{"compound": "α-cristobalite SiO2(101) surface with 4.9 single silanol groups per nm²", "system": "band of the Si-O stretch of OH bonded to Si (2 modes per cell) at the reacting site before the step O-Ru(EtCp)* + N2H4 → O-Ru(NHNH2)* + EtCpH (earlier: Ru(EtCp)(dmpd) binds at O-H and loses dmpd as Hdmpd; dmpd = 2,4-dimethylpentadienyl), 1.6 nm² cell", "method": "rev-vdW-DF2", "remark": "such values missed their lab check in r2SCAN+rVV10", "intensity-weighted band centre (harmonic) [cm⁻¹]": 887}